Calculated properties

a (010)-oriented LaPdAu surface (space group Cmcm, No. 63) was studied in r2SCAN meta-GGA, where its work function equals 4.42 eV.
a (103)-oriented Fe$_{3}$GaAl$_{2}$ surface (space group P4/mmm, No. 123) was studied in r2SCAN meta-GGA, where its work function equals 4.71 eV.
Within r2SCAN meta-GGA, a (013)-oriented HfVW surface (space group Imma, No. 74) is found to have a work function of 3.94 eV.
Within r2SCAN meta-GGA, a (110)-oriented CrIn$_{4}$ surface (space group Im$\bar{3}$m, No. 229) is found to have a work function of 3.84 eV.
Within r2SCAN meta-GGA, a (110)-oriented Na$_{13}$Pb$_{2}$ surface (space group P$\bar{1}$, No. 2) is found to have a work function of 2.44 eV.
Within r2SCAN meta-GGA, a (100)-oriented NbNi surface (space group Cmcm, No. 63) (NSP calculation) is found to have a work function of 3.93 eV.
Within r2SCAN meta-GGA, a (100)-oriented CoNi surface (space group Fd$\bar{3}$m, No. 227) is found to have a work function of 4.68 eV.
Within r2SCAN meta-GGA, a (10$\bar{1}$0)-oriented Sc$_{6}$FeAs$_{2}$ surface (space group P$\bar{6}$2m, No. 189) is found to have a work function of 3.22 eV.
Within r2SCAN meta-GGA, a (112)-oriented La$_{5}$Ag$_{3}$ surface (space group I4/mcm, No. 140) is found to have a work function of 2.83 eV.
The (041) surface of MAB phase Mn2AlB2 (space group Cmmm) was studied in r2SCAN meta-GGA, where its work function equals 4.63 eV.
Within r2SCAN meta-GGA, a (11$\bar{2}$1)-oriented CaCu5-type ThNi$_{5}$ surface is found to have a work function of 4.01 eV.
Within r2SCAN meta-GGA, a (001)-oriented Mn$_{2}$RuAl$_{3}$ surface (space group Pmma, No. 51) is found to have a work function of 4.69 eV.
a (311)-oriented MgCu2-type SrAl$_{2}$ surface was studied in r2SCAN meta-GGA, where its work function equals 3.04 eV.
Within r2SCAN meta-GGA, a (10$\bar{1}$0)-oriented NiAs-type PtBi surface is found to have a work function of 4.16 eV.
a (001)-oriented EuMnO$_{3}$ surface (space group Pnma, No. 62) was studied in r2SCAN meta-GGA, where its work function equals 4.88 eV.
a (311)-oriented MoRu$_{2}$ surface (space group Cmcm, No. 63) was studied in r2SCAN meta-GGA, where its work function equals 4.72 eV.
a (510)-oriented Pd$_{3}$Au$_{7}$ surface (space group C2/m, No. 12) was studied in r2SCAN meta-GGA, where its work function equals 5.22 eV.
a (102)-oriented ScCu$_{2}$Si$_{2}$ surface (space group I4/mmm, No. 139) was studied in r2SCAN meta-GGA, where its work function equals 3.93 eV.
a (112)-oriented ZrTiAs surface (space group I4/mmm, No. 139) was studied in r2SCAN meta-GGA, where its work function equals 3.79 eV.
Within r2SCAN meta-GGA, a (201)-oriented YPt$_{2}$Si surface (space group Pnma, No. 62) is found to have a work function of 4.07 eV.
Within r2SCAN meta-GGA, a (100)-oriented Fe$_{13}$Co$_{2}$ surface (space group C2/m, No. 12) is found to have a work function of 4.35 eV.
Within r2SCAN meta-GGA, a (210)-oriented ZrCoSi surface (space group Pnma, No. 62) is found to have a work function of 4.22 eV.
Within r2SCAN meta-GGA, the (21-31) surface of Ho2Fe3Al (space group R-3m) is found to have a work function of 3.29 eV.
Within r2SCAN meta-GGA, a (150)-oriented Ti$_{2}$ZnN surface (space group Cmcm, No. 63) is found to have a work function of 3.72 eV.